First-principles data

| Formula | Space group | Theory | Result |
|---|---|---|---|
| Zn2GaGeI3 | #25 | r²SCAN | effective hole mass m_h* along the direction of smallest mass 0.16 m₀; hole DOS mass 1.39 m₀; separation ΔE between the top valence band and the next lower band at the hole band edge 0.80 eV; closest approach in energy of the top valence band to the next lower band around the VBM 0.25 eV; magnitude of the exchange splitting of the valence band edge 0.00 eV |
| hexagonal perovskite barium nickelate | - | r2SCAN+U+rVV10 | effective hole mass m_h* along the direction of smallest mass 2.78 m₀; hole effective mass in the heaviest direction 4.45 m₀; magnitude of the exchange splitting of the valence band edge 0.00 eV; separation ΔE between the top valence band and the next lower band at the hole band edge 0.00 eV |